NbSiSe (space group P4/nmm, tetragonal) by DFT-r2SCAN → bulk modulus 51 GPa
MnTiGeO5 (space group P-1) by r²SCAN+U → elastic shear modulus 52 GPa, E 135 GPa
BiSbS$_3$ (space group C2/m, monoclinic) by DD-r²SCANH with spin-orbit coupling → calculated VBM–CBM gap 1.35 eV
K$_2$Ag$_2$Au (space group Immm, orthorhombic) by r²SCAN+rVV10, for the best-conducting or the mean polarisation (remark: above a zero of ε1 at 0.98 eV that is too damped to count) → first plasmon energy E$_p$ (best-conducting or mean polarisation) 6.40 eV
NiZnGe (space group F-43m) by DFT-r2SCAN → bulk modulus 127 GPa
Be$_3$AlPSe$_3$ (space group Pmc2$_1$, orthorhombic), (010) slab by DFT-r2SCAN → surface energy σ 0.36 J/m^2
NiAs-type PtSn (space group P6$_3$/mmc, hexagonal) by DFT-r2SCAN → elastic shear modulus 49 GPa, E 133 GPa
BaSr3In6Ga2Ge15 (space group R3), (02-21) surface by DFT-r2SCAN (remark: may be polar) → surface energy σ 0.71 J/m^2
Mg4P6N12Te (space group P1), (10-1) surface by DFT-r2SCAN (remark: may be polar) → surface energy σ 1.56 J/m^2
wurtzite BeTe (space group P63mc), (11-20) surface by DFT-r2SCAN → IP 5.51 eV
ZnTi$_2$N$_3$ (space group R3m, rhombohedral) by DFT-r2SCAN → bulk modulus 236 GPa
Tl$_2$SrSb$_4$Si$_4$O$_{20}$ (space group Pc, monoclinic) by r²SCAN+rVV10 → bulk modulus 83 GPa